According to HISS, a Si dangling bond (backed by two Si and one Ge, a model of the Pb1 centre) near the interface of SiO2 on Si0.5Ge0.5(001) pseudomorphic to Si (1.0 Å into the Si0.5Ge0.5 from interface 1, total charge +1, reaction: Si-H → bare Si + H in a nearby bond) (remark: one path at one site in one model; the same calculation in HSE06 missed its lab check) has an energy of the transition state relative to the neutral passivated site alone and a hole at the valence edge of Si0.5Ge0.5 of 2.79 eV and an energy of the final state relative to the neutral passivated site alone and a hole at the valence edge of Si0.5Ge0.5 of 2.05 eV.
According to DD-r2SCAN, a Si_{Hf} center in monoclinic HfO2 (P2_1/c, monoclinic) (energetically preferred configuration in each charge state) (remark: not checked against measurements) has a relaxation volume of the defect with charge 0 of 0.8 Å^3, a formation energy sensitivity to equibiaxial tensile strain in the (001) plane for the defect with charge 0, ∂E_form/∂ε of 100 meV/% and a formation energy change per unit tensile strain under [100] uniaxial stress, defect charge 0 of -44 meV/%.
According to transition-state theory on ωB97M-V//r2SCAN+rVV10, the reaction AcOH → OAc* + H* (by O-H scission; AcOH = acetic acid) on amorphous Al2O3 surface with an OH density of 7.2 nm⁻² (1.11 nm² slab cell, gas phase at 10 Pa) (remark: r2SCAN+rVV10 missed its lab check on sticking probabilities; includes a surface proton's move; one patch of a glass that a learned potential made; the product can fall back, so it assumes a further step that takes 1 s; the slab has a lower form) has a log10 of the net turnover frequency in s⁻¹ at 150 °C, neglecting competing reactions of 1.2, a log10 of the net turnover frequency in s⁻¹ at 250 °C, neglecting competing reactions of 0.3, a log10 of the net turnover frequency in s⁻¹ at 350 °C, neglecting competing reactions of -1.8 and a log10 of the net turnover frequency in s⁻¹ at 450 °C, neglecting competing reactions of -3.3.
At the transition-state theory with Eckart tunneling on ωB97M-V//ωB97X-D3(BJ) level, the gas-phase ligand exchange WH2Cp2 + Al(CH3)3 → WH2(CH3)Cp + Al(CH3)2Cp (remark: not checked against measurements; part of the path wasn't followed, so the barrier may be higher) shows a log10 of the high-pressure-limit rate constant (cm³ molecule⁻¹ s⁻¹) at 100 °C of -38.4, a log10 of the high-pressure-limit rate constant (cm³ molecule⁻¹ s⁻¹) at 200 °C of -32.7, a log10 of the high-pressure-limit rate constant (cm³ molecule⁻¹ s⁻¹) at 300 °C of -29.8 and a log10 of the high-pressure-limit rate constant (cm³ molecule⁻¹ s⁻¹) at 400 °C of -27.7.
According to r2SCAN+rVV10, the reaction Al* + CO(g) → Al(CO)* at a top Al atom (originally bonded to 5 F) on α-AlF3 (11-20) surface (1.39 nm² slab cell) (remark: not checked against measurements) has a ligand uptake energy (negative = exothermic) of -0.87 eV.
According to r2SCAN, Si3Ge in the P-4m2 structure with 4.17% In occupancy of the Si sublattice (1.5×10²¹ cm⁻³) (ordered alloy, periodic array of neutral dopants, site beside 2 Si and 2 Ge, at the undoped r2SCAN lattice, site symmetry mm2, no spin-orbit coupling) (remark: the same calculation in HSE06 missed its lab check; another form is close in energy, and other methods may prefer it) has a calculated band gap change of the undoped host at the same hole concentration in a jellium background of 0.032 eV, a conductivity effective mass of the undoped host with an equal hole concentration in jellium of 0.376 m_e and an unscreened plasmon energy of the undoped host at matched hole density in a homogeneous neutralizing background of 2.35 eV.
According to rev-vdW-DF2//r2SCAN+rVV10, tricarbonyl(trimethylenemethane)ruthenium adsorbed on a full inhibitor layer of 1,2,4-triazole (bound by triazole → C2H2N3* + ½ H2; 5.6 per nm²) on bare TiN(100) (1.78 nm² cell) (remark: not checked against measurements) has an adsorption energy of the intact molecule, negative when bound of -0.54 eV.
According to r2SCAN+rVV10 on rev-vdW-DF2 geometries, an ordered monolayer of the thiol C11H24OS (R-SH → RS* + ½ H2, R = 11-hydroxyundecyl) on clean Cu(100) (coverage 4.51 molecules nm⁻², 2 per surface cell) (remark: this kind of calculation missed its lab check; without the metal adatoms that real thiolates bind; such changes were mostly too negative) has a WF shift vs. uncoated substrate of -1.94 eV.
According to PBE0-D3(BJ)//ωB97X-D3(BJ), the gas-phase dissociative electron attachment e⁻ + dmae → (CH3)2NCH2CH2⁻ + O (parent molecule: 2-dimethylaminoethoxyl radical) (remark: not checked against measurements) has a thermochemical threshold at 0 K of 4.01 eV.
According to ωB97M-V//r2SCAN+rVV10 with a CCSD(T) cluster correction, the reaction O-H* + SiH4 → O-SiH3* + H2 on amorphous Si2N2O slab bearing NH2 (1.7 nm⁻²), OH (3.4 nm⁻²) and NH (3.4 nm⁻²) (in-plane cell area 1.18 nm²) (remark: not checked against measurements; its edge-sharing tetrahedra may be unusually reactive; one patch of a glass that a learned potential made; the slab has a lower form) has a reaction energy including product desorption, relative to the separated reactants of -1.04 eV.
According to r2SCAN, an Ag_{i} center in wurtzite GaN (P6_3mc, hexagonal) (energetically preferred configuration in each charge state) (remark: not checked against measurements) has a relaxation volume (charge state +1, electron reservoir at the VBM) of 19.9 Å^3, a defect relaxation volume in charge state +1 at EF = E_CBM of 25.6 Å^3, a slope of defect formation energy vs. (001) biaxial tensile strain, charge state +1, Fermi level at VBM of -335 meV/%, a lowest slope of formation energy vs. tensile strain among defect orientations, uniaxial stress along [100], charge +1, Fermi level at the valence band maximum of -118 meV/% and a maximum strain derivative of the defect formation energy over orientations, uniaxial tension along [100], charge state +1, Fermi level at the VBM of -102 meV/%.
According to one-shot HSE06 on r2SCAN+rVV10 orbitals and geometries, a Pca2_1 ZrO2 (100) slab in vacuum (5 cation layers) (uncapped clean surfaces, c-axis polar) (remark: not checked against measurements) has an E(parent bulk) − E(monoclinic P21/c bulk) of 62.4 meV per cation.
At the HSE06 (partly with r2SCAN force constants) + T-matrix and Boltzmann transport level, a Mo_{C} center in diamond (C) (charge state 0, 2 unpaired spins, defect concentration 1e20 cm⁻³) (remark: the same calculation in r2SCAN missed its lab check; leaves out scattering by the defect's spin or reorientation; from a small supercell, whose images affect the defect strongly) shows a mean defect-induced phonon scattering rate at 4 THz of 15 ns⁻¹, a mean defect-induced phonon scattering rate at 6 THz of 260 ns⁻¹, a mean defect-induced phonon scattering rate at 8 THz of 43 ns⁻¹, a mean defect-induced phonon scattering rate at 12 THz of 65 ns⁻¹, a mean defect-induced phonon scattering rate at 16 THz of 160 ns⁻¹ and a mean defect-induced phonon scattering rate at 24 THz of 130 ns⁻¹.
At the RPBE level, a Va_{Ta} center in cubic Ta (Im-3m, cubic) (remark: the same calculation in PBEsol missed its lab check) shows a principal value of the isotropic elastic dipole tensor, P (positive = expansive) of -9.5 eV.
According to r2SCAN ΔSCF, a Zn atom (neighbours O at 1.92, 1.94 and 1.96 Å; H at 1.72 Å; nearest metal Zn at 2.87 Å; 1.72 Å from the defect) at an O vacancy holding one H (charge +1; as H on metal; the missing O was bonded to 2 In and 2 Zn; nearest metals Zn at 1.8 Å, Zn at 1.9 Å, In at 2.2 Å, In at 2.6 Å and Ga at 3.4 Å) in amorphous InGaZnO_x (In/Ga/Zn molar ratio 2/1/2) (remark: not checked against measurements; a learned potential made the glass; without the cell's charged background, about 0.2 eV higher per unit of positive charge) has a Zn 2p binding energy relative to the average for zinc in the defect-free film of 0.40 eV.
According to ωB97M(2) with measured sublimation enthalpies, the reaction 1/2 [IrCl3]2(g) + 1/2 SiH4(g) → Ir(s) + 1/2 SiHCl3(g) + 3/2 HCl(g) (remark: the same calculation in ωB97M-V missed its lab check) has a heat of reaction at 298 K (ΔH) of -3.12 eV.
According to LAK on r2SCAN geometries, an O atom (neighbours Zn at 1.93 Å (which has 3 O), Zn at 1.96 Å (4 O), Zn at 1.98 Å (4 O), In at 2.35 Å (6 O); 2.64 Å from the defect) at interstitial H (charge 0; as H on metal; nearest metals Zn at 1.8 Å, Zn at 1.8 Å, In at 3.0 Å, In at 3.1 Å and Zn at 3.2 Å) in amorphous In-Zn-O with In:Zn = 1:2 (remark: a learned potential made the glass; the structure isn't a minimum in HSE06; this form is never the stable one in HSE06) has a ¹⁷O isotropic hfcc of -21.2 MHz, a principal value of A(¹⁷O) with the smallest magnitude of -6.6 MHz, an intermediate-magnitude principal component of the oxygen-17 hyperfine interaction of -6.9 MHz and a largest-magnitude principal value of the ¹⁷O hyperfine tensor of -50.1 MHz.
At the HSE06 on r2SCAN+rVV10 geometries level, antipolar orthorhombic ZrO2 (Pbca) with 6.25% of the cations replaced by Ga and 3.12% of the anions by F (unstressed, disorder represented by a single Zr30Ga2O62F2 quasirandom cell) (remark: not checked against measurements) shows an E_HOMO − E_HOMO(polar Pca2_1 phase), anion-aligned of 0.03 eV and a conduction band minimum relative to that of the polar Pca21 phase (aligned at the anions) of -0.26 eV.
According to CCSD(T)//PBE0-D3(BJ), the gas-phase reaction ScCl2(OiPr) → ScCl2 + OiPr (remark: not checked against measurements) has a BDE_298 of 514.1 kJ mol⁻¹.
At the r2SCAN+rVV10 level, tetragonal (P42/nmc) Hf0.5Zr0.5O2 with Er on 6.25% of the cation sites and compensating vacancies on 1.56% of the O sites (clamped to the polar phase's (001) plane at 0% biaxial strain, in its own lowest orientation, one quasi-random Hf15Zr15Er2O63 cell) (remark: the tetragonal cell is distorted, and is tetragonal only on average) shows a ⟨Z*⟩ of Er of 3.95 e, a ⟨Z*⟩ of Hf of 5.23 e, a ⟨Z*⟩ of Zr of 5.34 e and a ⟨Z*⟩ of O of -2.64 e.
According to transition-state theory on HSE06-D3(BJ)//r2SCAN+rVV10, the reaction [C4H11O3Si]* + Mo(CO)6 → [C4H11O3Si]Mo(CO)5* + CO at a full inhibitor layer of butyltrihydroxysilane (bound by Si(nBu)(OH)3 + NH2* → SiC4H11O3* + NH3; 3.4 per nm²), less one molecule per cell, on amorphous Si3N4 with 4.3 NH2 and 4.3 NH per nm² (1.16 nm² cell, gas at 10 Pa) (remark: not checked against measurements; an unconfirmed saddle; its edge-sharing tetrahedra may be unusually reactive; one patch of a glass that a learned potential made; the reference layer relaxed to a lower form; the slab has a lower form; with estimated vibrations) has an Arrhenius parameter Ea for the rate constant from the adsorbed state at 250 °C of 1.51 eV, a decadic logarithm of the rate coefficient in s⁻¹ for reaction out of the adsorbed state at 250 °C of -2.9, a log10 of the back-reaction rate constant in s⁻¹ at 250 °C of 6.1 and a decadic logarithm of the reaction probability per incident molecule at 250 °C of -12.1.
According to harmonic transition-state theory on rev-vdW-DF2, the reaction CoCl2* + SiH3* → CoCl* + SiH3Cl* on Co/Si-terminated CoSi(100) (remark: this method missed its lab check on barriers) has a base-10 logarithm of the per-site forward rate constant in s⁻¹ at 200 °C and unit coverages of 3.3, a base-10 logarithm of the per-site forward rate constant in s⁻¹ at 300 °C and unit coverages of 5.1, a base-10 logarithm of the per-site forward rate constant in s⁻¹ at 400 °C and unit coverages of 6.3 and a lg(k_rev/s⁻¹) at 300 °C, site-normalised, unit coverages of 9.4.
According to PBEsol ΔSCF on r2SCAN+rVV10 geometries, an O atom (bonded to H and C, and to Mo of the surface) of intact adsorbed tBuCOOH on clean Mo(110) (θ = 0.89 nm⁻²) (remark: not checked against measurements) has a core-level O 1s binding-energy shift (relative to O bonded to H and C in gaseous tBuCOOH, after adding the adsorbate-free surface's work function) of -1.61 eV.
According to ωB97M-V//PBE0-D3(BJ), the gas-phase reaction Mo(acac)3 → Mo(acac)2 + acac (acac: acetylacetonate) (remark: not checked against measurements) has a reaction enthalpy at 298 K of 398.4 kJ mol⁻¹.
At the r2SCAN ΔSCF on r2SCAN+rVV10 geometries level, a Cl atom (bonded to 3 Ru of the surface; one of 3 alike) of reacted Si2Cl6 (split into ClSi (on Ru), 3 × Cl (on Ru) and Cl2Si (on Ru)) on bare Ru(0001) (coverage 0.99 per nm²) (remark: its lab check passed, but had no case like this; other products may be lower) shows a Cl 2p3/2 core-level binding energy relative to EF (calibrated against one experimental peak) of 198.88 eV.
At the B3LYP-D4/C-PCM with no outer waters level, [MoO3(H2SiO4)]²⁻ in aqueous solution (tetrahedral, singlet, ligand bound by 1 O, protonated at O ×2; ligand, in any protonation state: silicate) shows a r(Mo–O_lig) of 1.882 Å and a bond distance between molybdenum and the oxo oxygen of 1.741 Å.
At the r2SCAN+rVV10 level, Ti-alloyed polar Pca2₁ Hf0.5Zr0.5O2 with Ti on 6.25% of cation sites ((001) film, +1% biaxial strain, Hf15Zr15Ti2O64 SQS cell, single domain, axis 1 = long axis, axis 3 ∥ P (fluorite reference)) (remark: not checked against measurements) shows a piezoelectric modulus e33 of -2.20 C/m², a piezoelectric modulus e31 of -3.27 C/m², a piezoelectric modulus e32 of -2.29 C/m², a piezoelectric modulus e15 of -0.60 C/m² and a piezoelectric modulus e24 of 0.55 C/m².
At the r2SCAN+rVV10 level, one Na atom on free-standing graphene with a hexavacancy (one ring removed) (adsorbed state, 66-atom supercell of the sheet) shows a Φ (atom side) of 4.30 eV.
At the HSE06 on r2SCAN+rVV10 geometries level, an α-PbO2-type TiO2 supercell (8 formula units) containing 2 Sb_Ti and 2 N_O substitutional defects (energetically preferred among sampled configurations, mechanically free) (remark: the same calculation in r2SCAN+rVV10 missed its lab check; these methods wrongly put other TiO2 phases below rutile; the α-PbO2-type cell's phonons weren't tested) shows a ΔE vs. rutile of -12.3 meV per formula unit.
According to CCSD(T)//ωB97X-D3(BJ), the gas-phase electron-impact dissociative ionization HfF2(OH)2 + e⁻ → F⁺ + HfF(OH)2 + 2e⁻ (remark: not checked against measurements) has a thermochemical threshold at 0 K of 24.27 eV.
According to rev-vdW-DF2, SiH3OCH3 adsorbed on Si-terminated TaSi2(10-12) (remark: this method missed its lab check on binding energies) has a harmonic-oscillator adsorption free energy at 10 Pa, 200 °C of 0.10 eV, a harmonic-oscillator adsorption free energy at 10 Pa, 300 °C of 0.36 eV and a harmonic-oscillator adsorption free energy at 10 Pa, 400 °C of 0.63 eV.
At the CCSD(T)//ωB97X-D3(BJ) level, gaseous CoF2 (name: cobalt difluoride) (remark: not checked against measurements; spin-contaminated) shows a vertical electron affinity (VEA) of 1.89 eV, an adiabatic electron affinity (AEA) of 1.89 eV and a negative-ion vertical detachment energy of 2.03 eV.